crystal	symmetry	method	result
FePd12Pt3	P4/mmm	r²SCAN	net magnetic moment 0.53 μB/atom
Ta4Co2C	Fd-3m, No. 227	r²SCAN	mean Bader basin volume (Ta) 14.6 Å³; mean Bader basin volume (Co) 14.4 Å³; mean Bader basin volume (C) 11.1 Å³
Na2HBO2	Cmcm	r²SCAN shifted to the HSE06 gap	refractive index at long wavelengths 1.55; electronic permittivity 2.41; refractive index at 589 nm 1.57; birefringence at long wavelengths 0.072; birefringence at 589 nm 0.077; Abbe number 45
AuAs4	P21/c, No. 14	r²SCAN	states at the Fermi level 0.27 per eV per atom
RbBiCr4O14	P21/c, No. 14	r²SCAN	hole mass (at 4° from c) 5.9 m_e; hole mass (at 4° from the normal to the bc plane) 17 m_e
GdCoIn5	P4/mmm, No. 123	r²SCAN	formation energy -0.30 eV/atom
Nb2W4Mo3	P-3m1, No. 164	r²SCAN	elastic constant (C11) 424 GPa; elastic constant (C12) 185 GPa; elastic constant (C13) 201 GPa; elastic constant (C33) 408 GPa; elastic constant (C44) 137 GPa; elastic constant (C14) -24.0 GPa
Cu4HfTe4	I-42m	r²SCAN+rVV10	volume 24.2 Å³/atom
C8H8N6NiS2	P21/c	r²SCAN+rVV10	other spins edge below the valence band top 0.33 eV; other spins edge above the conduction band bottom 2.07 eV
NaMgAsO4	Pnma, No. 62	r²SCAN	electrons per atom (filled shells, As 4s) 0.5; band centre from the valence band top (filled shells, As 4s) -7.79 eV; electrons per atom (filled shells, As 4p) 1.2; band centre from the valence band top (filled shells, As 4p) -4.26 eV; electrons per atom (filled shells, O 2p) 5.1; band centre from the valence band top (filled shells, O 2p) -1.95 eV
AgGaAl4	P21/m, No. 11	r²SCAN	plasma frequency 8.13 eV; rms Fermi velocity 10.8 ×10⁵ m/s; resistivity times mean free path 8.70 ×10⁻¹⁶ Ω m²; lowest plasma frequency 7.55 eV; highest plasma frequency 8.46 eV; resistivity times mean free path along best axis 8.07 ×10⁻¹⁶ Ω m²
C6H6AgNO2	P21/c, No. 14	r²SCAN+rVV10	mean Bader basin volume (Ag) 20.5 Å³; mean Bader basin volume (C) 8.3 Å³; mean Bader basin volume (O) 14.5 Å³; mean Bader basin volume (N) 18.2 Å³; mean Bader basin volume (H) 6.1 Å³
Ni6GaTe2	I4mm, No. 107	r²SCAN	mean Bader charge (Ni) -0.05 e; mean Bader charge (Ga) 0.42 e; mean Bader charge (Te) -0.06 e
LaYUO6	P-31c, No. 163	r²SCAN	volume 16.0 Å³/atom
Cs2VI5	Fmm2, No. 42	r²SCAN+U+rVV10	mean electron effective mass 47.00 m_e
RbRuO4	I41/a, No. 88	r²SCAN	electron density of states mass 8.3 m_e; effective density of conduction states at 300 K 6e+20 per cm³; distance to the next conduction band of its spin 0.30 eV; hole mass 25 m_e; hole density of states mass 29 m_e; effective density of valence states at 300 K 3.9e+21 per cm³